transition-state theory on r2SCAN+rVV10 predicts that Mo(CO)6 adsorbed on a full inhibitor layer of methanethiol (bound by MeSH → CH3S* + ½ H2; 6.2 per nm²) on TiN(100) (clean surface) (1.78 nm² supercell) (remark: not checked against measurements; with estimated vibrations) has a log10 of the molecular desorption rate constant in s⁻¹ at 150 °C of 12.7.
optB88-vdW//r2SCAN+rVV10 gives the reaction SiH(NMe2)3 → Si(NMe2)3* + H* (SiH(NMe2)3 = tris(dimethylamino)silane) at a full inhibitor layer of butanethiol (bound by BuSH → C4H9S* + ½ H2; 6.1 per nm²), less one molecule per cell, on clean W(110) surface (1.48 nm² supercell) (remark: not checked against measurements; from a constrained structure, not a true saddle; the inhibitors move aside, over an unknown barrier; the reference layer relaxed to a lower form) a saddle-point energy relative to the isolated reactants of 3.63 eV and an E_a from the adsorbed state of 4.39 eV.
transition-state theory on r2SCAN+rVV10 predicts that the reaction Hf(NMe2)4 → HfC8H24N4(H)* (in which the surface's O-H bond parts, with what it took from the surface in brackets; Hf(NMe2)4 = tetrakis(dimethylamido)hafnium) at a full inhibitor layer of isopropanol (bound by iPrOH + OH* → C3H7O* + H2O; 5.0 per nm²), less one molecule per cell, on amorphous HfO2 surface with an OH density of 6.7 nm⁻² (1.19 nm² surface unit cell, gas-phase pressure of 10 Pa) (remark: not checked against measurements; one patch of a glass that a learned potential made; with estimated vibrations) has an Arrhenius E_a of the reaction from the adsorbed state at 250 °C of 0.96 eV, a log10 of the attempt frequency for reaction from the adsorbed state in s⁻¹ at 250 °C of 9.9, a base-10 logarithm of the unimolecular rate constant from the adsorbed state in s⁻¹ at 250 °C of 0.6 and a log10(r_fwd / s⁻¹) per site at 250 °C, reverse reaction neglected of -10.9.
rev-vdW-DF2//r2SCAN+rVV10 predicts that bis(acetylacetonato)dicarbonylruthenium adsorbed on clean Cu(111) surface (1.48 nm² supercell) (remark: this method missed its lab check on desorption; the adsorbed molecule has a nearly broken bond) has an energy of molecular adsorption, with negative values meaning bound of -1.12 eV.